DFT results

elementary step CH3CH(CH3)CHC(CH3)CH3* + * → CH3C(CH3)CHC(CH3)CH3* + H* on Ru(0001) by r²SCAN+rVV10//rev-vdW-DF2 (remark: not checked against measurements) -> reaction energy (each species adsorbed separately) -0.62 eV
wurtzite zinc(II) oxide, substitutional lanthanum impurity at the zinc site by HSE (remark: a further charge may be stable; this method missed its lab check) -> highest stable charge 1 e, lowest stable charge 0.00 e
amorphous indium-gallium oxide (2:1 In:Ga), O atom (neighbours Ga at 1.97 Å (which has 5 O), In at 2.09 Å (6 O), In at 2.10 Å (5 O); 3.15 Å from the defect) at an O vacancy (charge +1; the missing O was bonded to 3 In; nearest metals In at 1.9 Å, In at 2.1 Å, In at 2.3 Å, In at 3.4 Å and In at 3.4 Å) by HSE06 on r²SCAN geometries (remark: a learned potential made the glass; this form is never the stable one in HSE06) -> net s spin on the atom (in its PAW sphere) 0.007 electrons, net p spin on the atom (in its PAW sphere) 0.067 electrons
Nb5N6 (niobium nitride) (P6_3/mcm) by RPBE//rev-vdW-DF2 (remark: not checked against measurements) -> energy of formation -0.92 eV per atom
an interstitial O2 molecule in amorphous In-Ga-Zn oxide (In:Ga:Zn = 3:1:2), at a site beside a void where it rests at charge 0 as a triplet O2 molecule, with O bonded to no metal, and O bonded to no metal, Fermi level at the conduction band minimum, against O2 gas by HSE06 (relaxed in HSE06) (remark: a learned potential made the glass; not checked against measurements, and a related check on crystals missed; without dispersion; one site in one model) -> formation energy (charge 0) 0.77 eV, formation energy (charge -1) 0.47 eV, formation energy (charge -2) 0.65 eV
alpha-quartz silicon dioxide, substitutional palladium impurity at the silicon site, lowest formation energy configuration for each q by r²SCAN (remark: the spin is unsure; the supercell may bias an open shell's anisotropy; not checked against measurements) -> slope of the formation energy with tensile biaxial strain in the (001) plane (charge 0) 31 meV/%, slope of the formation energy with tensile strain under uniaxial stress along [100] (charge 0, minimum over orientations) -22 meV/%, slope of the formation energy with tensile strain under uniaxial stress along [100] (charge 0, maximum over orientations) 32 meV/%
bare Co(0001), ordered monolayer of the sulfonic acid C8H18O3S (R-SO3H → RSO3* + ½ H2, R = octyl) by BEEF-vdW on rev-vdW-DF2 geometries (remark: this kind of calculation missed its lab check) -> packing density with the lowest energy per molecule (out of 3.17, 3.81 and 4.76) 3.17 molecules/nm²
tetragonal (P42/nmc) HfO2 with Lu on 18.8% of the cation sites and compensating vacancies on 4.69% of the O sites, stress-free, one quasi-random Hf26Lu6O61 cell by r²SCAN+rVV10 (remark: the tetragonal cell is distorted, and is tetragonal only on average; nearer to cubic than to tetragonal) -> effective coordination number of Lu 7.3, mean bond length of Lu 2.275 Å, effective coordination number of Hf 6.8, mean bond length of Hf 2.140 Å, effective coordination number of O 3.6, mean bond length of O 2.160 Å
Ti-substituted Hf0.5Zr0.5O2 with the tetragonal P42/nmc structure and an Ti cation fraction of 18.8%, cell and ions relaxed to zero stress, single Hf13Zr13Ti6O64 SQS cell by r²SCAN+rVV10 (remark: this method missed its lab check; the tetragonal cell is distorted, and is tetragonal only on average) -> energy relative to the polar Pca21 phase 11.8 meV per formula unit
amorphous Si3N4 with 4.3 NH2 and 4.3 NH per 100 Å² of surface, reaction N-H* + HfCp2Cl2 → N-Hf(C5H5)2Cl* + HCl (HfCp2Cl2 = dichlorobis(cyclopentadienyl)hafnium), slab cell with a surface area of 1.16 nm² by r²SCAN+rVV10 (remark: not checked against measurements; its edge-sharing tetrahedra may be unusually reactive; one patch of a glass that a learned potential made; the slab has a lower form) -> reaction energy (from the separated reactants to the separated products) 0.54 eV
reaction Ni(dmap)* → Ni(CH3N(CH3)CHCH(CH3)O)* + H* on Ni/Si-terminated NiSi(111), dmap: 1-dimethylamino-2-propoxide by RPBE//rev-vdW-DF2 -> activation barrier from the adsorbed reactant 1.72 eV
zinc-blende GaAs (F-43m), Ag on Ga's site by r²SCAN with HSE06 band edges (remark: a charge may not be stable; a further charge may be stable) -> highest stable charge 0.00 e